Simulation summary

1. PdB₂O₄ (I4̄2d): r2SCAN electrons per atom (filled shells, Pd 4d) 8.6, band centre from the valence band top (filled shells, Pd 4d) -1.59 eV, electrons per atom (filled shells, B 2p) 1.1, band centre from the valence band top (filled shells, B 2p) -7.23 eV, electrons per atom (filled shells, O 2p) 4.9, band centre from the valence band top (filled shells, O 2p) -5.10 eV
2. Rb₃V₅O₁₄ (P31m): r2SCAN with spin–orbit coupling valence spin splitting 0.00 meV, conduction spin splitting 0.00 meV
3. La₂ZnSnO₆ (R3̄): r2SCAN distance to the next valence band 0.00 eV
4. RbLaCdTe₃ (Cmcm): r2SCAN+rVV10 energy above hull 0.0 meV/atom, cohesive energy 3.66 eV/atom, density 5.32 g/cm³, formation energy with spin-orbit coupling -1.334 eV/atom